compound	symmetry	system	theory	remark	result
In2Sb2Te3Se3	No. 6	-	PBEsol+D3	doubtful: it includes the strain energy of another functional's geometry	ΔE_mix vs. R3m InSbTe3 and R3m InSbSe3 21.80 meV per atom
NaHF	No. 12	-	RPA@r2SCAN	doubtful: it includes the strain energy of another functional's geometry	ΔHf -1.91 eV/atom
Cs2SnHgBr6	No. 148	+2.4% equibiaxial strain in (0001)	HISS	-	theoretical Eg (direct) 2.074 eV
AlPN2	No. 115	-	TPSS	-	N(E) within ~0.2 eV of EF 0.232 states/eV per atom
Ca2Cu3	P-3m1	-	PET-MAD-S 1.6 (machine-learned potential)	-	atomic volume 23.9 A^3/atom
ScPt2Zn3	No. 191	-	PBEsol	-	electrical resistivity at 300 K 14.7 μΩ·cm
Ra2SrS3	No. 71	-	SOGGA11	-	atomic volume 34.4 A^3/atom
LaY3In4O12	No. 6	-	DD-r2SCANH	-	theoretical band-gap energy 5.28 eV
SrC2	No. 136	-	LC-ωPBE	-	theoretical band-gap energy 8.51 eV
BiGaO3	No. 54	-	r2SCAN	-	maximum distance from Ga to its first-shell neighbors 1.868 angstrom
Al2In2PAsSb2	No. 8	-1.5% uniaxial deformation along [100]	MACE-MPA-0 (machine-learned potential)	-	atomic volume 28.3 A^3/atom
beta-BaZn2As2	-	-	SevenNet-l3i5 (machine-learned potential)	-	ΔHf -0.67 eV/atom
BaSr2ZrAl2O9	No. 164	-	LDA	-	atomic volume 11.9 A^3/atom
TiZnBi	No. 139	applied [110]–[001] shear of +5.4%	HSE06	without LO-TO splitting	ω_max(Γ) 277 cm^-1
SiGeO4	Cc	-	LDA	-	theoretical band-gap energy 4.61 eV
Ta3Pd	No. 223	-	r2SCAN	-	density 15.65 g/cm³; mean distance to the closest neighbouring atom 2.659 angstrom; unit-cell parameter a 5.165 angstrom; mean bond length between the Pd site and its 12 nearest neighbours 2.887 angstrom
Au2SrSnCl6	No. 148	-	r2SCAN+D3(BJ)	-	electron band mass 0.66 m_0
InAl2P2Sb	Cm	-	PBEsol	doubtful	electron band mass 0.35 m_0
Ag2Ge2Si2As5P	No. 1	-	r2SCAN	-	longitudinal sound velocity vl (polycrystalline) 4.652 km/s; polycrystalline transverse sound velocity 2.418 km/s; Debye temperature from elastic wave velocities 285.3 K
Zr2Ta2Pt	No. 139	-	r2SCAN	-	basal-plane ρe-ph at room temperature 26.43 μΩ·cm; 300 K lattice-scattering resistivity along c 37.81 μΩ·cm; electron-phonon interaction constant lambda 0.626; electronic mean free path ℓ at room temperature 3.647 nm
Al4NAs3	No. 38	+2% equibiaxial strain in (010)	GFN1-xTB (tight binding)	doubtful: it relaxed to a cell whose proportions differ from the given one's by over 8%	atomic volume 18.8 A^3/atom
Rb2H2Te	C2/c	-	r2SCAN+D3(BJ)-ATM	doubtful	hole effective mass mh* harmonically averaged over directions 3.016 m_0
Ba4Mg	No. 87	-	r2SCAN	-	ΔHf -0.01 eV/atom
RbIF	I4/mmm	on the lattice of CsIF	DD-RSH-CAM	-	theoretical band-gap energy 4.67 eV